Simulation summary

hexagonal Mo3 S4 Te4 W1 (P-6m2) by r2SCAN+rVV10 → ω_p 0.63 eV, √⟨v_F²⟩ 1.81 ×10⁵ m/s, figure of merit ρ_0λ 253 ×10⁻¹⁶ Ω m², lowest plasma frequency ω_p 0.01 eV, maximum plasma frequency 0.77 eV, ρλ along the most favorable axis 169 ×10⁻¹⁶ Ω m²
orthorhombic Cu1 La3 O2 Se3 (Pnma) by DFT-r2SCAN → mean La Bader volume 20.1 Å³, mean Cu Bader volume 14.1 Å³, mean O Bader volume 13.5 Å³, mean Se Bader volume 29.2 Å³
monoclinic Hf1 O5 Si1 Sr1 (C2/c) by DFT-r2SCAN → elastic tensor component C46 24.4 GPa
Ca2NI (P63/mmc) by DFT-r2SCAN → electron effective mass in the ab plane 0.64 m0, electron m* (∥ c) 1.1 m0
orthorhombic Al1 Cs1 Hg2 S4 (I222) by r2SCAN+rVV10 → electron band mass 0.33 m0
tetragonal Bi1 F8 K1 Sr2 (I4/mmm) by r2SCAN+SOC → valence-band spin splitting 0.00 meV, α (VB spin splitting) 0.00 eV Å, conduction-electron spin splitting 0.00 meV, SOC-induced spin-splitting parameter α (conduction band) 0.00 eV Å
orthorhombic La1 O6 Ta1 Ti1 (Pna21) by DFT-r2SCAN → lanthanum 5d occupation number per atom 1.1, barycentre of the filled part of the La 5d band referenced to the valence band edge E_v -2.64 eV, lanthanum 4f occupation number per atom 0.2, barycentre of the filled part of the La 4f band referenced to the valence band edge E_v -1.58 eV, titanium 3d occupation number per atom 1.9, barycentre of the filled part of the Ti 3d band referenced to the valence band edge E_v -2.87 eV
Li3AtBr2 (Cc) by r2SCAN+rVV10 → mean atomic volume 28 Å³ per atom
hexagonal Ba7 F2 H12 (P-6) by r2SCAN+SOC → valence-band spin splitting 22 meV, conduction-electron spin splitting 8 meV
orthorhombic As1 Cu1 Ni14 (Amm2) by DFT-r2SCAN → mean Ni Bader volume 10.6 Å³, mean Cu Bader volume 10.2 Å³, mean As Bader volume 13.8 Å³
orthorhombic Al1 Cr1 Mg14 O16 (Pmmm) by r2SCAN+U shifted to the HSE06 gap → n_∞ 1.93, optical dielectric constant 3.74, index of refraction n for 589 nm light 1.72, long-wavelength Δn 0.155, birefringence Δn at 589 nm 0.068, absorption threshold for vertical transitions at α = 1 μm⁻¹ 1.00 eV
tetragonal Cs4 Pt1 Te1 (P4/mmm) by DFT-r2SCAN → nearest-neighbour Cs–Pt distance 3.61 Å, nearest-neighbour Cs–Te distance 3.80 Å
CuFeRh4Se8 (F-43m) by DFT-r2SCAN → energy separation to the next valence band of the same spin 0.00 eV
orthorhombic Hf1 N5 Sc4 (Immm) by DFT-r2SCAN → CIELAB lightness L* 43, colour parameter a* -7, b* coordinate in CIELAB colour space -22, C*_ab 23
hexagonal Ca3 H7 Re1 (P63/mmc) by DFT-r2SCAN → electron band mass 1.00 m0
Y6P5F (C2/m) by DFT-r2SCAN → yttrium 4d density of states at the Fermi energy per eV per yttrium atom 0.45, phosphorus 3p density of states at the Fermi energy per eV per phosphorus atom 0.063, fluorine 2p density of states at the Fermi energy per eV per fluorine atom 0.033